Calculations on Zr substituting for V (next to 3 F and 3 O) in V4O3F5 [Imm2] (1 in 12) with DFT-HSE06 (remark: doubtful: the cells may be in different spin or electronic states, so their differences needn't come from the stated change) yield a computed widest gap near the Fermi level of 1.312 eV, a computed gap between filled and empty levels of 1.312 eV and a largest spin moment on one atom of 2.369 μB.
Calculations on Hf2Nb2CN3 [P4/mmm, #123] with optB88-vdW yield a density of states within about 0.4 eV of the Fermi level of 0.415 states/eV per atom.
Calculations on Y2Lu2As2SbBi [P2/m, #10] with PET-OMat-S (machine-learned potential) yield a volume of 27 Å³ per atom.
Calculations on the (100) surface of BaCuCrAs2 [I-4m2] (4.1 Å film) with DFT-PBEsol yield a surface energy of 0.8 J/m².
With DFT-HSE06, we obtain for Cu incorporated on the Rh sublattice (CuRh) in MgRhPtAl [F-43m, #216] (1 of 8 replaced) a density of states within about 0.4 eV of the Fermi level of 0.291 states/eV per atom.
With r2SCAN+rVV10, we obtain for a neutral Ag vacancy in LaNiAgSi2 [P4/nmm] (30-atom cell, from the pure elements) a defect formation energy of 1.6 eV.
With DFT-r2SCAN, we obtain for a neutral Ga-on-N antisite (site 2 of 7) in Ga6AlN7 [Cm] (28-atom cell) (remark: doubtful: the moment doesn't fit the electron count, so bands are partly filled on this k-mesh) a net spin moment of the cell of 1.5 μB and a largest spin moment on one atom of 0.247 μB.
With DFT-PBEsol, we obtain for Mg substituting for As in Cu3AsS4 [I-42m] (1 in 4) a density of states within about 0.4 eV of the Fermi level of 0.459 states/eV per atom.
With PBEsol+D3(BJ), we obtain for PbO2 (100) [Pnma, #62] (4.1 Å thick film) (remark: doubtful: it includes the strain energy of another functional's geometry) a surface energy of 0.9 J/m².
Calculations on Pb2SnS3 (010) [Pmmn, #59] (18.6 Å thick film) with DFT-r2SCAN yield an electron affinity of 2.9 eV.
With DFT-r2SCAN, we obtain for Tl2MnCl2Br4 [I4/mmm, #139] a lattice constant a of 7.235 Å and a lattice constant c of 9.864 Å.
With DFT-r2SCAN, we obtain for HgSnBi2 (110) [Fm-3m, #225] (8.1 Å thick film) a surface energy of 0.2 J/m².
With SG4, we obtain for YSc2Al6 (10-10) [P6/mmm, #191] (6.7 Å thick film) a work function of 4.3 eV.
With HSE12s, we obtain for Sc2Cu2Zn3 (100) [C2/m, #12] (8.3 Å thick film) a computed band gap of 0.0 eV.
With HISS+SOC, we obtain for the (100) surface of AuAsO3 [C2/m] (7.3 Å film) an electron affinity of 5.0 eV.
Calculations on Mg3ScNi4 [P4/mmm, #123] with DFT-PBEsol yield an energy of formation of -0.2 eV per atom.
With WC, we obtain for Y5N (11-20) [R-3m, #166] (3.5 Å thick film) a surface energy of 1.4 J/m².
With DFT-r2SCAN, we obtain for SrAg4Ge2 (100) [Cmmm, #65] (11.0 Å thick film) (remark: doubtful) a density of states within about 0.2 eV of the Fermi level of 0.347 states/eV per atom.
Calculations on a sheet of CdAt2 [R-3m, #166] (1L nanosheet) with HSE06+D3 yield a mean distance to the nearest neighbour of 3.090 Å, a height between the outermost atoms of 3.569 Å and a lattice constant a of 4.369 Å.
Calculations on Si substituting for Ge (next to 3 Pd) in La2PdCuGe2 [P-6m2] (25% Si) with AM05 yield a density of states within about 0.4 eV of the Fermi level of 0.663 states/eV per atom.
With BEEF-vdW, we obtain for LaSnSe (100) [P4/nmm, #129] (8.4 Å thick film) a work function of 4.2 eV.
With PBEsol+U, we obtain for SmCoSb2 [P4/nmm] a computed band gap of 0.0 eV.
Calculations on the (100) surface of Ti2Ni2Al [P4/mbm] (6.7 Å film) with HSE12s (remark: doubtful: it includes the strain energy of another functional's geometry) yield a surface energy of 2.5 J/m².
With DFT-r2SCAN, we obtain for the (11-20) surface of KNaHg2Br6 [R-3] (7.1 Å film) an ionization potential of 7.0 eV.